Calculated properties

crystal	space group	functional	V/N [Å3/atom]
sulfur tetrafluoride (SF4)	Fdd2, orthorhombic	r²SCAN+rVV10	14.5
ordered GaAs0.75P0.25	P-43m, cubic	HSE06 hybrid DFT	22.3
Sn2GeS6	P-31m, trigonal	HSE06+D3	20.9
WMn3B4	P21/m, monoclinic	r2SCAN meta-GGA	9.1
Zr3Ru2CuIn3	P-62m, hexagonal	r2SCAN meta-GGA	18.6
ordered YSe0.75S0.25	R-3m, rhombohedral	r²SCAN+rVV10	23.0
SrSiTeO6	P312, trigonal	r2SCAN meta-GGA	12.8
Dy6ZnTiO12	Cm, monoclinic	r2SCAN meta-GGA	13.3